DFT results

| Crystal | Space group | System | Method | Remark | Result |
|---|---|---|---|---|---|
| Sc6Bi4SeS | C2, No. 5 | - | PET-MAD-S 1.6 (machine-learned potential) | - | volume 24 Å³/atom |
| Co2NbGe2 | P4/mbm, No. 127 | - | LDA | doubtful | near-Fermi-level density of states (DOS, window half-width ≈ 0.2 eV) 0.804 states/eV per atom |
| SrGeBr6 | Fm-3m | - | GW (G0W0@r2SCAN) | - | computed smallest valence-to-conduction band gap at the same k-point 2.702 eV |
| Cu2SnTe3 | Cmc21, No. 36 | - | BEEF-vdW | - | near-Fermi-level density of states (DOS, window half-width ≈ 0.4 eV) 0.301 states/eV per atom |
| ZrCrSb | Pnma, No. 62 | +1.6% uniaxial strain along [010], other dimensions held | TM | - | net magnetization 0.0 μB/atom |
| MnFePtNi | Imm2, No. 44 | - | PBEsol+SOC | - | near-Fermi-level density of states (DOS, window half-width ≈ 0.4 eV) 1.301 states/eV per atom; maximum spin magnetic moment on a single atom 2.711 Bohr magnetons; maximum absolute m_orb over all atomic sites 0.075 Bohr magnetons |
| MnFeCo4Ga2 | R3m, No. 160 | +2.4% biaxial strain in the (11-20) plane | MACE-MPA-0 (machine-learned potential) | - | volume 12 Å³/atom |
| CoPtNi2Si4 | Pm, No. 6 | +2% uniaxial strain along [100] | BLYP | - | near-Fermi-level density of states (DOS, window half-width ≈ 0.2 eV) 0.269 states/eV per atom |